Task: estimate the GGA-PBE result for cubic WMoO6 (space group Fm-3m, #225) (ε_[111] = +1%, uniaxial).
Answer: strain energy 0.789 meV per atom and uniaxial normal stress (compression negative) 1.836 GPa

Task: estimate the GGA-PBE result for monoclinic TaSbO5 (space group P2/m, #10) (+0.8% equibiaxial strain in (001)).
Answer: lattice constant a 6.876 Å, b-axis lattice constant 3.889 Å, cell length c 7.780 Å, mass density 6.389 g/cm³, mean NN distance 1.951 Å and shortest O nearest-neighbour distance 1.901 Å

Task: estimate the PET-OMat-S (machine-learned potential) result for trigonal GaAl2N3 (space group P3m1, #156) (+0.75% equibiaxial strain in (10-10)).
Answer: strain energy 1.460 meV per atom and average in-plane stress (tensile positive) 2.865 GPa

Task: estimate the GGA-PBE result for Fe3NiB4 (space group Pm).
Answer: cell volume per atom 8.0 Å³/atom

Task: estimate the PBE+U result for orthorhombic CaTmMn2O6 (space group Pmc21, #26).
Answer: lattice constant a 7.548 Å, b-axis lattice constant 5.304 Å and cell length c 5.540 Å

Q: What does GGA-PBE give for cubic Co4Mn3Al (space group Im-3m, #229)?
A: The net magnetic moment μ is 1.50 μB per atom.

Task: estimate the r²SCAN result for a 2D sheet of H2CdO2 (biaxially strained in plane by -2%).
Answer: ionization potential (IP) 4.56 eV

Q: What does GGA-PBEsol give for MnFeAuAl (space group F-43m)?
A: The average Fermi velocity is 4.740 10⁵ m/s, the GH is 57.49 GPa, the Young's modulus (Voigt–Reuss–Hill average) is 155.5 GPa, the c11 is 208.1 GPa, the c12 is 158.7 GPa and the c44 is 100.0 GPa.